{"formula": "cubic yttrium sesquioxide", "sg": "Ia-3, No. 206", "case": "Hf atom occupying an Y lattice site, charge +1, on the Y site with 6 O at 2.25 to 2.33 Å", "xc": "r2SCAN", "remark": "such values missed their lab check, which had only other elements", "Y 3d core-electron binding energy shift ΔCEBE referenced to defect-free bulk (initial-state model, mean of 6 atoms at a distance of 3.5 Å from the defect centre) [eV]": 0.35, "defect-induced change in the 3d binding energy of one yttrium atom 4.0 Å from the center of the defect (initial-state model, relative to the perfect crystal) [eV]": 0.29}